First-principles data

- a free-standing (011) film of 8 cation layers cut from polar orthorhombic (Pca21) HfO2, polar axis c, at -3% biaxial strain, with 1 × (OH⁻ added on the positive face and H⁺ added on the negative face) per 35 Å² cell: HSE06 on r²SCAN+rVV10 geometries (remark: not checked against measurements) energy of the equally strained crystal that it was cut from relative to the bulk monoclinic (P21/c) phase without strain 155.9 meV per cation
- polar o-phase (Pca21) Hf<sub>0.5</sub>Zr<sub>0.5</sub>O<sub>2</sub> (101) film with 8 layers of metal ions and vacuum on both sides, clean slab, biaxial strain of +3%, polar axis along c, alternating Hf/Zr layers: LDA on r²SCAN+rVV10 geometries (remark: not checked against measurements) energy of the equally strained crystal that it was cut from relative to the bulk monoclinic (P21/c) phase without strain 140.4 meV per cation
- free-standing (110) slab of tetragonal (P42/nmc) ZrO<sub>2</sub> with 6 cation layers, planes indexed in a 3.6 × 3.6 × 5.2 Å lattice, strained by -3% along both in-plane axes, bare surfaces: r²SCAN on r²SCAN+rVV10 geometries (remark: not checked against measurements) energy of the equally strained crystal that it was cut from relative to the bulk monoclinic (P21/c) phase without strain 186.2 meV per cation